SOGGA gives CeHg (Pm-3m) a DOS within ~0.2 eV of EF of 4.865 states/eV per atom, a mean Fermi velocity ⟨vF⟩ of 0.953 10⁵ m/s, a spin polarization P close to the Fermi level of 79.29 % and a highest spin magnetic moment among all atomic sites of 0.934 μ_B.

LDA predicts that a two-dimensional (2D) nanosheet of VSiTe (P4/nmm) (2 layers) has a DOS within ~0.2 eV of EF of 0.663 states/eV per atom.

WC gives the Ba2NiO4 (001) surface (I4/mmm) (19.3 Å film) a DOS within ~0.2 eV of EF of 1.095 states/eV per atom.

HSE gives the (11-20) surface of Nb4W2Mo3 (P-3m1) (6.8 Å film) a DOS within ~0.2 eV of EF of 0.788 states/eV per atom.

GGA-PBEsol gives the Ir8Rh (100) surface (I4/mmm) (12.2 Å film) a DOS within ~0.2 eV of EF of 1.251 states/eV per atom.

r²SCAN predicts that the YCo2Si2 (100) surface (I4/mmm) (7.7 Å film) has a DOS within ~0.2 eV of EF of 0.758 states/eV per atom.

BEEF-vdW gives a film, in (100) orientation, of YAu (about 11 Å thick, with Ag for the outermost Au) a DOS within ~0.2 eV of EF of 0.771 states/eV per atom.

HSE06+D3(BJ) predicts that a two-dimensional (2D) nanosheet of TaPt2SSe5 (Cm) (1 layer) has a DOS within ~0.2 eV of EF of 0.319 states/eV per atom.

HSE predicts that a film, in (11-20) orientation, of Zr3C (about 8 Å thick) has a DOS within ~0.2 eV of EF of 0.691 states/eV per atom.

HSE12s gives the TaNi5 (100) surface (C2/m) (15.2 Å film) a DOS within ~0.2 eV of EF of 0.397 states/eV per atom.

r²SCAN predicts that the Mg4ScSe5 (110) surface (I4/mmm) (10.8 Å film) has a DOS within ~0.2 eV of EF of 0.329 states/eV per atom.

GGA-PBEsol predicts that La3Au2Si4 (C2/m) has a DOS within ~0.2 eV of EF of 0.489 states/eV per atom.

GGA-PBEsol gives the Sc2Pt5Zn (100) surface (Pbam) (8.3 Å film) a DOS within ~0.2 eV of EF of 0.388 states/eV per atom.

r2SCAN+SOC predicts that the Pt5Ag6 (100) surface (C2/m) (9.1 Å film) has a DOS within ~0.2 eV of EF of 0.662 states/eV per atom.

GGA-PBEsol gives the (001) surface of Au6Cu5 (Immm) (17.8 Å film) a DOS within ~0.2 eV of EF of 0.319 states/eV per atom.

GGA-PBEsol gives the Ni2SnAs (001) surface (Pmmn) (19.5 Å film) a DOS within ~0.2 eV of EF of 0.580 states/eV per atom.